[DFT (r2SCAN)] Al4NAs3 [Amm2]: electronic density of states near the Fermi level (within about 0.2 eV) = 0.078 states/eV per atom
[rVV10] C10H6O6 [C2/c], pressure: 4.5 GPa (remark: doubtful): hole effective mass (harmonic mean over directions) = 1.730 m₀
[WC] Sn3Rh7 [C2/m], -3% strain applied along the [010] axis: electronic density of states near the Fermi level (within about 0.2 eV) = 0.680 states/eV per atom
[PET-OMAD-S (machine-learned potential)] Nb3Au2 [I4/mmm], +0.5% biaxial strain in the (001) plane: strain-induced change in total energy = 0.716 meV atom⁻¹, average in-plane stress (tensile positive) = 1.321 GPa
[hybrid DFT (HSE06)] AlFe2V [P4/mmm]: wavenumber of the lowest-lying optical phonon at the Brillouin zone centre (negative if imaginary) = 229.5 cm-1
[DFT-PBEsol] Pd2Y2O5 [P42/m], in the Y2Co2O5 lattice: elastic constant C33 = 426.5 GPa, elastic constant C44 = 61.62 GPa, Hill-averaged Poisson ratio = 0.354, longitudinal wave speed c_L in a polycrystal = 6.615 km/s, v_t (polycrystal) = 3.145 km/s, Debye temperature from elastic constants = 470.7 K
[hybrid DFT (HSE06)] D022 AlNi3: longitudinal wave speed c_L in a polycrystal = 6.086 km/s, v_t (polycrystal) = 2.977 km/s, Debye temperature from elastic constants = 447.7 K [experiment: AlNi3 (Pm-3m): Debye temperature 360 K (X-ray diffraction)]
[SevenNet-l3i5 (machine-learned potential)] LiCu2F4 [Fd-3m] (remark: without LO-TO splitting): maximum zone-center phonon frequency (no LO-TO splitting) = 392 cm-1